Task: estimate the transition-state theory on rev-vdW-DF2//r2SCAN+rVV10 result for benzaldehyde adsorbed on a-SiO2 (4.1 OH/nm²) (1.45 nm² surface unit cell) (remark: not checked against measurements; one patch of a glass that a learned potential made; the slab has a lower form).
Answer: Arrhenius activation energy of molecular desorption (250 °C) 1.15 eV, log10 of the rate constant of molecular desorption in s⁻¹ (150 °C) 4.7, log10 of the rate constant of molecular desorption in s⁻¹ (250 °C) 7.4, log10 of the rate constant of molecular desorption in s⁻¹ (350 °C) 9.2 and log10 of the rate constant of molecular desorption in s⁻¹ (450 °C) 10.4